hexagonal Y$_{6}$MnAs$_{2}$ (10-10) (P-62m), 20.2-Å-thick slab; r2SCAN; surface energy: 0.85 J/m²
orthorhombic Cd$_{3}$ZnTe$_{4}$ (010) (Pmc2$_{1}$), 15.6-Å-thick slab; PBEsol; calculated band gap: 1.18 eV
rhombohedral In$_{2}$Ga$_{2}$Al$_{3}$P$_{7}$ (R3m), neutral In vacancy defect (site 1 of 2), simulation box of 42 atoms; r2SCAN; mean outward shift of the defect site's first shell of neighbours: -0.269 Å; largest shift of a host atom: 0.395 Å
tetragonal SrYSe$_{2}$F (100) (P4/nmm), 4.1-Å-thick slab; HSE06; calculated band gap: 2.45 eV
BaNi2Ge (R-3m), (11-20) surface, 8.2 Å film; TASK (remark: doubtful); density of states within about 0.2 eV of the Fermi level: 0.748 states/eV per atom
Y6Bi2Sb3Te (P-1), In substituting for Sb (site 1 of 2), 1 in 9; r2SCAN; density of states within about 0.4 eV of the Fermi level: 0.213 states/eV per atom
rhombohedral Bi$_{2}$SbTe (11-20) (R-3m), 6.9-Å-thick slab; MGGAC; work function: 4.65 eV
rhombohedral Sc$_{4}$PdNi$_{2}$Cu (R-3m), Pd-site Zn, 1 out of 4; r2SCAN; substitution energy: 1.07 eV